Computed values

DFT-LDA run on Ga3Al2PSb4 [#160], uniaxial strain ∥ [11-20]: -1.2% finished: D(E) averaged from about 0.2 eV below to about 0.2 eV above EF = 0.033 states/eV per atom
r2SCAN meta-GGA run on IrRu7 [#225], with the lattice vectors of IrNi7 finished: D(E) averaged from about 0.2 eV below to about 0.2 eV above EF = 0.700 states/eV per atom
WC run on BaPd2As2 [#123], at 3 GPa finished: D(E) averaged from about 0.2 eV below to about 0.2 eV above EF = 0.365 states/eV per atom, enthalpy difference with respect to the I4/mmm structure = 28.97 meV atom⁻¹
mTASK run on C40 TaSi2, uniaxial strain ∥ [11-20]: +2% finished: D(E) averaged from about 0.2 eV below to about 0.2 eV above EF = 0.296 states/eV per atom
HISS run on Cu3Ag [#139], with the lattice vectors of Cu3In finished: D(E) averaged from about 0.2 eV below to about 0.2 eV above EF = 0.256 states/eV per atom
r2SCAN meta-GGA run on Sc3N [#167], (10-10) in-plane biaxial strain of -1% finished: D(E) averaged from about 0.2 eV below to about 0.2 eV above EF = 1.139 states/eV per atom, strain energy = 2.238 meV atom⁻¹, mean biaxial stress (tension positive) = -1.889 GPa
r2SCAN meta-GGA run on URuGa5 [P4/mmm] (remark: not the ground state) finished: D(E) averaged from about 0.2 eV below to about 0.2 eV above EF = 0.591 states/eV per atom, spin polarisation of the electronic states near the Fermi level = 30.12 %
r2SCAN+rVV10 run on Ti4C3 [#166] finished: D(E) averaged from about 0.2 eV below to about 0.2 eV above EF = 0.418 states/eV per atom